{"compound": "KPb3BiO5 (potassium lead bismuth oxide)", "space_group": "P4/nmm, #129", "method": "r²SCAN+rVV10", "total magnetic moment per atom [Bohr magnetons per atom]": 0.00}
{"compound": "NeSi3O6", "space_group": "R-3m", "method": "r²SCAN", "total magnetic moment per atom [Bohr magnetons per atom]": 0.00}
{"compound": "BFO", "space_group": "Cc, #9", "method": "r²SCAN+U", "total magnetic moment per atom [Bohr magnetons per atom]": 0.00, "measured": "BiFeO3 (perovskite): saturation moment per atom 0.01 μB (in a saturating field, 5 K, weak ferromagnetism of canted antiferromagnet, epitaxial film, SQUID magnetometry)"}
{"compound": "beta-zinc diphosphate", "method": "HSE06", "total magnetic moment per atom [Bohr magnetons per atom]": 0.00}